With DFT-r2SCAN, we obtain for Ba2CaN2 (space group I4/mmm) a crystal density of 4.396 g/cm^3, an average nearest-neighbor distance of 2.458 Å, a unit-cell edge length a of 4.111 Å, a lattice parameter c of 15.32 Å and an average of the 2 shortest interatomic distances from the Ca site of 2.281 Å.

Calculations on MoSiAs (space group P4/nmm, #129) with DFT-PBE yield a bulk modulus of 160 GPa.